Computed values

Formula	Space group	System	Theory	Remark	Result	expt.
Cu$_{2}$FCl	P4/mmm, no. 123	under an applied pressure of 4 GPa	PBEsol	doubtful	near-Fermi-level density of states (DOS, window half-width ≈ 0.2 eV) 0.044 states/eV per atom	-
Ti2CN	Pmmn	+0.8% uniaxial strain along [010]	SCAN	-	near-Fermi-level density of states (DOS, window half-width ≈ 0.2 eV) 0.278 states/eV per atom	-
Heusler MnCo$_{2}$Si	Fm-3m, no. 225	-	vdW-DF-cx	-	near-Fermi-level density of states (DOS, window half-width ≈ 0.2 eV) 0.305 states/eV per atom; Fermi velocity averaged over the Fermi surface 5.138 10⁵ m/s; spin polarization near the Fermi level 96.63 %; largest single-site spin moment (m$_{max}$) 2.938 μ_B	ordered moment 3.57 μB (Heusler, for Mn)
Nb$_{5}$C$_{2}$N$_{3}$	R-3m, no. 166	+1% isotropic strain within the (10-10) plane	PBE	doubtful	near-Fermi-level density of states (DOS, window half-width ≈ 0.2 eV) 0.410 states/eV per atom	-